Task: estimate the HSE06 ΔSCF on r²SCAN+rVV10 geometries result for a C atom (in C2H7GaNO; bonded to 3 H and N; one of 2 alike) of the adsorbed product of the step O-Ga(NMe2)2* + H2O → O-Ga(NMe2)(OH)* + HNMe2 (earlier: Ga(NMe2)3 monomer binds at O-H and loses NMe2 as HNMe2) on hydroxylated wurtzite ZnO(0001) (5.6 bridging OH/nm²) (coverage 0.92 × 10¹⁴ cm⁻²) (remark: not checked against measurements; the slab has an unscreened polarization field; the product may have lower forms).
Answer: core-level C 1s binding-energy shift (relative to C bonded to 3 H and N in gaseous Ga(NMe2)3) -2.19 eV

Q: What does PBEsol ΔSCF on r²SCAN+rVV10 geometries give for a C atom (bonded to O and 2 C, and to Pd of the surface; C-O 1.35 Å, C-C 1.43 to 1.52 Å, C-surface Pd 2.16 Å) of intact adsorbed hexafluoroacetylacetone (enol) on bare Pd(111) (coverage 0.95 per nm²) (remark: not checked against measurements)?
A: The core-level C 1s binding-energy shift (relative to C bonded to O and 2 C in gaseous Hhfac, 1.31, 1.36 and 1.52 Å from its heavy neighbours, after adding the adsorbate-free surface's work function) is -2.87 eV.

Q: What does HSE06 ΔSCF on r²SCAN+rVV10 geometries give for a C atom (in a molecule with no bond to the surface; bonded to H, 2 C and Ru; one of 5 alike) of intact adsorbed RuCpEt(CO)2 on amorphous SiO$_2$ with 4.1 OH groups/nm² (coverage 0.69 × 10¹⁴ cm⁻²) (remark: not checked against measurements; one small patch, and a learned potential made the glass; the surface is metastable, as it has a lower form)?
A: The core-level C 1s binding-energy shift (relative to C bonded to H, 2 C and Ru in gaseous RuCpEt(CO)2) is -0.59 eV.

Q: What does r²SCAN ΔSCF on r²SCAN+rVV10 geometries give for a C atom (bonded to 3 H and C) of intact adsorbed (1,3-cyclohexadiene)(methylcyclopentadienyl)iridium on bare Cu(111) slab (coverage 0.67 × 10¹⁴ cm⁻²) (remark: not checked against measurements; partly dissociated, with a bond stretched by over 18%)?
A: The core-level C 1s binding-energy shift (relative to C bonded to 3 H and C in gaseous Ir(MeCp)(chd), after adding the adsorbate-free surface's work function) is -0.98 eV, the initial-state part of the C 1s shift (relative to C bonded to 3 H and C in gaseous Ir(MeCp)(chd), after adding the adsorbate-free surface's work function) is 1.05 eV and the final-state (screening) part of the C 1s shift (relative to C bonded to 3 H and C in gaseous Ir(MeCp)(chd), after adding the adsorbate-free surface's work function) is -2.03 eV.

Task: estimate the PBEsol ΔSCF on r²SCAN+rVV10 geometries result for a C atom (bonded to 3 H and C) of intact adsorbed EtOH on clean Si(111)(2×2), adatom–rest-atom model (coverage 0.65 × 10¹⁴ cm⁻²) (remark: not checked against measurements; the real surface's full reconstruction is left out).
Answer: C 1s CLS vs. C bonded to 3 H and C in gas-phase ethanol -0.17 eV

Task: estimate the HSE06 ΔSCF on r²SCAN+rVV10 geometries result for a C atom (bonded to 3 H and C; one of 3 alike) of intact adsorbed AlEt3 on bare (101) surface of anatase TiO$_2$ (coverage 0.86 × 10¹⁴ cm⁻²) (remark: not checked against measurements; at best metastable, as a reacted form is lower).
Answer: E$_B$(C 1s) − E$_B$(C 1s of C bonded to 3 H and C in gaseous AlEt3) -0.84 eV

Q: What does HSE06 ΔSCF on r²SCAN+rVV10 geometries give for a C atom (bonded to 3 H and N; C-N 1.46 Å) of intact adsorbed Sn(NMe2)4 on clean m-ZrO$_2$(-111) (coverage 0.75 × 10¹⁴ cm⁻²) (remark: not checked against measurements)?
A: The shift in C 1s binding energy from that of C bonded to 3 H and N in tetrakis(dimethylamido)tin(IV) vapour is -0.25 eV.

Q: What does r²SCAN ΔSCF on r²SCAN+rVV10 geometries give for a C atom (in C6H18N3Ti; bonded to 3 H and N; one of 6 alike) of the adsorbed product of the step O-H* + Ti(NMe2)4 → O-Ti(NMe2)3* + HNMe2 on Si0.5Ge0.5(100), with OH on each dimer's Si and H on its Ge, on alternate sides of the row (coverage 0.82 per nm²) (remark: not checked against measurements; one random arrangement of the alloy; the product may have lower forms)?
A: The carbon 1s core-level binding-energy shift relative to C bonded to 3 H and N in gaseous Ti[N(CH3)2]4, mean of 8 atoms of this kind is -0.72 eV, the initial-state part of the C 1s shift (relative to C bonded to 3 H and N in gaseous Ti(NMe2)4, a mean over 8 such atoms) is 0.34 eV and the final-state (screening) part of the C 1s shift (relative to C bonded to 3 H and N in gaseous Ti(NMe2)4, a mean over 8 such atoms) is -1.06 eV.